Simulation summary

[DFT (PBEsol)] LaYGa₂O₆ (I-42m) (remark: doubtful): mh* (harmonic average over directions) = 0.848 m_e
[DFT (PBE)] cubic SrSnO₃ (Pm-3m), at 7.5 GPa (remark: doubtful): mh* (harmonic average over directions) = 0.990 m_e
[r²SCAN+rVV10] Al₂S₃ (Cc): mh* (harmonic average over directions) = 1.418 m_e
[r²SCAN+rVV10] WCr₃O₁₂ (Pm): mh* (harmonic average over directions) = 2.303 m_e
[DFT (r2SCAN)] HfZr₂TiO₈ (Cmm2), biaxial ε∥ = -1.5%, (001) plane: mh* (harmonic average over directions) = 1.942 m_e, strain energy = 6.987 meV/atom, half-trace of the in-plane stress tensor (compression negative) = -5.872 GPa
[DFT (PBEsol)] ZnSiO₃ (Ibam), -0.5% [010] uniaxial strain: mh* (harmonic average over directions) = 1.569 m_e, strain energy = 0.050 meV/atom, uniaxial tensile stress (negative in compression) = -0.162 GPa
[DFT (PBEsol)] GaAl₃O₆ (R3), [11-20]–[1-100] shear strain: +1.5% (remark: doubtful): mh* (harmonic average over directions) = 1.676 m_e
[DFT (PBE)] La₂Zr₂O₇ (Fd-3m), +3% [001] uniaxial strain (remark: doubtful): mh* (harmonic average over directions) = 0.819 m_e
[DFT (PBE)] BaCaTi₂O₆ (Pmm2): mh* (harmonic average over directions) = 1.198 m_e
[DFT (PBE)] CsLuTi₂O₆ (Amm2): mh* (harmonic average over directions) = 1.868 m_e
[DFT (PBE)] Cs₂PtC₂ (P-3m1), biaxial ε∥ = -0.75%, (10-10) plane (remark: doubtful): mh* (harmonic average over directions) = 0.361 m_e
[PBE+D3] In₂Al₈P₅Sb₅ (Cm), +3% [010] uniaxial strain: mh* (harmonic average over directions) = 0.345 m_e
[DFT (r2SCAN)] TiSiO₄ (Cmmm): mh* (harmonic average over directions) = 1.727 m_e
[DFT (r2SCAN)] ZrSSe, 2D slab: mh* (harmonic average over directions) = 0.221 m_e
[TPSS] Zr3Si3N8 (R3), -1.5% biaxial strain in the (0001) plane: mh* (harmonic average over directions) = 1.486 m_e
[DFT (PBEsol)] Pb₃ZrTi₂O₉ (Cmmm): mh* (harmonic average over directions) = 0.464 m_e